Computed values

crystal, space group, system, method, result
KPbSnBr5, C2/c, 119Sn Mössbauer spectrum, r2SCAN+rVV10, tin isomer shift referenced to SnO2 or CaSnO3 3.92 mm/s; Mössbauer quadrupole splitting of tin 0.62 mm/s; Vzz at the Sn nucleus -6.91 ×10²¹ V/m²; (Vxx − Vyy)/Vzz at the Sn site 0.69
La4GaSnO, Cmcm, 119Sn Mössbauer spectrum, r2SCAN, tin isomer shift referenced to SnO2 or CaSnO3 1.83 mm/s; Mössbauer quadrupole splitting of tin 0.58 mm/s; Vzz at the Sn nucleus -6.19 ×10²¹ V/m²; (Vxx − Vyy)/Vzz at the Sn site 0.93
monoclinic Li2CeSnS4, #10, Mössbauer signal from 119Sn nuclei, r2SCAN, tin isomer shift referenced to SnO2 or CaSnO3 3.07 mm/s; Mössbauer quadrupole splitting of tin -0.08 mm/s; Vzz at the Sn nucleus 0.96 ×10²¹ V/m²; (Vxx − Vyy)/Vzz at the Sn site 0.48
La2Ag2Sn, Immm, 119Sn Mössbauer spectrum, r2SCAN, tin isomer shift referenced to SnO2 or CaSnO3 1.75 mm/s; Mössbauer quadrupole splitting of tin 0.65 mm/s; Vzz at the Sn nucleus -7.67 ×10²¹ V/m²; (Vxx − Vyy)/Vzz at the Sn site 0.42
Zr6Sn2C, Fm-3m, 119Sn Mössbauer spectrum, r2SCAN, tin isomer shift referenced to SnO2 or CaSnO3 1.47 mm/s; Mössbauer quadrupole splitting of tin 0.00 mm/s
tetragonal Ca3Sn2, #96, Mössbauer signal from 119Sn nuclei, r2SCAN, tin isomer shift referenced to SnO2 or CaSnO3 1.90 mm/s; Mössbauer quadrupole splitting of tin -1.40 mm/s; Vzz at the Sn nucleus 16.7 ×10²¹ V/m²; (Vxx − Vyy)/Vzz at the Sn site 0.19
cubic Cs3Sn4Br12, #229, Mössbauer signal from 119Sn nuclei, r2SCAN+rVV10, tin isomer shift referenced to SnO2 or CaSnO3 3.62 mm/s; Mössbauer quadrupole splitting of tin -0.10 mm/s; Vzz at the Sn nucleus 1.25 ×10²¹ V/m²; (Vxx − Vyy)/Vzz at the Sn site 0.00
orthorhombic Ni14CuSn, #38, Mössbauer signal from 119Sn nuclei, r2SCAN, tin isomer shift referenced to SnO2 or CaSnO3 1.37 mm/s; Mössbauer quadrupole splitting of tin 0.37 mm/s; Vzz at the Sn nucleus -4.48 ×10²¹ V/m²; (Vxx − Vyy)/Vzz at the Sn site 0.01
monoclinic SrSnTe2, #14, Mössbauer signal from 119Sn nuclei, r2SCAN+rVV10, tin isomer shift referenced to SnO2 or CaSnO3 3.48 mm/s; Mössbauer quadrupole splitting of tin 0.21 mm/s; Vzz at the Sn nucleus -2.41 ×10²¹ V/m²; (Vxx − Vyy)/Vzz at the Sn site 0.63
tetragonal SrRh2SnSb, #129, Mössbauer signal from 119Sn nuclei, r2SCAN, tin isomer shift referenced to SnO2 or CaSnO3 1.74 mm/s; Mössbauer quadrupole splitting of tin 0.54 mm/s; Vzz at the Sn nucleus -6.53 ×10²¹ V/m²; (Vxx − Vyy)/Vzz at the Sn site 0.00
hexagonal Ba2Au2SnAs, #187, Mössbauer signal from 119Sn nuclei, r2SCAN, tin isomer shift referenced to SnO2 or CaSnO3 1.89 mm/s; Mössbauer quadrupole splitting of tin 0.75 mm/s; Vzz at the Sn nucleus -9.07 ×10²¹ V/m²; (Vxx − Vyy)/Vzz at the Sn site 0.00
tetragonal Mg3InSn4, #123, Mössbauer signal from 119Sn nuclei, r2SCAN, tin isomer shift referenced to SnO2 or CaSnO3 2.58 mm/s; Mössbauer quadrupole splitting of tin 0.68 mm/s; Vzz at the Sn nucleus -7.97 ×10²¹ V/m²; (Vxx − Vyy)/Vzz at the Sn site 0.46